Simulation summary

HfSiO4 (I41/amd), Co on Hf's site, charge -1, spin 2, about C2v symmetry, nucleus: O with 1 Si at 1.62 Å, 1 Hf at 2.10 Å and 1 Co at 2.12 Å, 2.12 Å from the atom with the most spin, mean of 2 alike
functional: DFT-HSE06
isotropic ¹⁷O HFCC: -13.1 MHz
A_dip(¹⁷O) (A∥ = A_iso + 2A_dip): -5.90 MHz
electric quadrupole interaction constant eQV_zz/h of O-17: 3.59 MHz
nuclear quadrupole coupling asymmetry η: 0.30
Voronoi spin population of the atom: 0.123 electrons
s-orbital spin population in the atom's PAW sphere: 0.007 electrons